Simulation summary

monoclinic SrMgZn2Ge2 (C2/m) | r²SCAN+D3(BJ)-ATM | density of states N(E) averaged over approximately EF ± 0.4 eV: 0.131 states/eV per atom
full-Heusler Co2FeIn | SCAN | magnetic moment per atom: 1.39 μB/atom
hexagonal HfAuZn (P-6m2) | PET-OMat-S (machine-learned potential) (remark: without LO-TO splitting) | ω_max(Γ): 206 cm⁻¹
monoclinic HfZr2S2Se2Te2 (Cm) | HISS | density of states N(E) averaged over approximately EF ± 0.2 eV: 0.024 states/eV per atom
NaBeAs (P-6m2) | DFT-PBEsol (remark: doubtful) | mean electronic dielectric constant ε∞: 7.747 | n_avg (long-wavelength limit, mean over directions): 2.783
tetragonal GaAl2BN4 (I-4) | MS1 | hole conductivity effective mass (directional harmonic mean): 0.627 m_e
rhombohedral RbNCO (R3m) | SevenNet-0 (machine-learned potential) | ΔHf: -1.06 eV per atom
AlTe (R3m) | DFT (LDA) | calculated band-gap energy: 0.81 eV
monoclinic HfSn2Se6 (C2/m) | r²SCAN+D3(BJ) | ΔHf: -0.77 eV per atom
tetragonal AgCuAl2S4 (I-42m) | hybrid DFT (HSE06) | ΔHf: -0.90 eV per atom
orthorhombic K2Tl2SeS3 (Fmm2) | DFT-PBEsol | V/N: 26.3 A^3/atom
tetragonal ordered Cd0.5Hg0.5S (I-42d) | PBEsol+D3(BJ) | V/N: 24.4 A^3/atom
RbKO6 (C2/m) | SG4 | V/N: 17.7 A^3/atom
monoclinic Cu3Sn4 (C2/m) | DFT-PBEsol | crystallographic density Dx: 8.016 g/cm³ | mean NN distance: 2.598 Å | a-axis length: 7.364 Å | lattice parameter b: 4.291 Å | lattice parameter c: 9.061 Å | interaxial angle β in the conventional cell: 105.6 °
Ag2SnSTe2 (Cmc21) | optPBE-vdW | calculated band-gap energy: 0.00 eV
monoclinic Ba3SrPt2I2 (Pm) | DFT-PBEsol | mean nearest-neighbour (NN) distance of strontium for a coordination number of 4: 3.188 Å | mean nearest-neighbour (NN) distance of barium for a coordination number of 4: 3.253 Å